Formula & Functional & Remark & Result \\
\hline
orthorhombic Ni$_2$Ge(001) on an anti-Ruddlesden-Popper Ca$_4$P$_2$O(110) substrate & r²SCAN+rVV10 with HSE06 band edges & this method failed a lab check: a barrier's change between two metals on one substrate & electron Schottky barrier 1.15 eV; hole Schottky barrier 0.88 eV \\
P-4m2 HgCdTe2(001) [zincblende (100)] on C2/c Y2SiO5(10-1) & r²SCAN+rVV10 with HSE06 band edges & - & valence band lineup (HgCdTe$_2$ measured from Y$_2$SiO$_5$) 2.54 eV; conduction band lineup (HgCdTe$_2$ measured from Y$_2$SiO$_5$) -3.59 eV \\
AuSn on ZnO(000-1) & r²SCAN with HSE06 band edges & this method failed its lab check & electron Schottky barrier 0.36 eV; hole Schottky barrier 2.14 eV \\
cubic AlP(110) grown on cubic Si(110) & r²SCAN+rVV10 with dielectric-dependent hybrid r²SCAN band edges & this method missed its lab check & conduction band lineup (AlP measured from Si) 0.16 eV \\
α-Pt$_2$Si(112)/L21 Co$_2$MnAl(110) interface & r²SCAN+rVV10 & - & separation work 4.61 J/m2; shortest interatomic distance across the interface 2.33 Å; Φ(Pt$_2$Si) − Φ(Co$_2$MnAl) 0.53 eV \\
bcc Ta(110)/half-Heusler YNiSb(110) interface & r²SCAN+rVV10 & - & shortest interatomic distance across the interface 2.50 Å; interface dipole 1.75 eV \\
rhombohedral KPrTe$_2$(10-14)/chalcopyrite MgGeAs$_2$(110) interface & r²SCAN+rVV10 & - & separation work 0.51 J/m2; shortest interatomic distance across the interface 2.65 Å; interface dipole -0.63 eV \\
tetragonal LaOBr(001) grown on tetragonal Ca$_2$ZnN$_2$(001) & r²SCAN+rVV10 with HSE06 band edges & - & valence band lineup (LaOBr measured from Ca$_2$ZnN$_2$) -4.04 eV; conduction band lineup (LaOBr measured from Ca$_2$ZnN$_2$) -0.61 eV \\